At the r²SCAN+rVV10 level, Cd5Sb2Br4 [I-4] shows an E_f of -0.55 eV/atom.
At the r²SCAN+rVV10 level, Ba2NiTiO5 [P4/mmm] shows an E_f of -2.83 eV/atom.
According to r²SCAN with spin-orbit coupling, Be3ZnPo4 [R3m] has an overall weight of one spin axis in the CB-edge spin texture with the r2SCAN meta-GGA of 50 % and a ΔE_valley (VBM, r2SCAN) of 0.000 meV.
According to r²SCAN+rVV10 with independent particles and HSE06's gap, Si2P4O3F2 [P2_1] has an electronic contribution to the relative permittivity at the independent-particle level of 5.08, a variation of the optical absorption onset with polarisation of 1.78 eV, a maximum theoretical power conversion efficiency (PCE) of a solar absorber layer 500 nm thick of 28.8 % and an absorption coefficient at 589 nm of 7.44 per μm.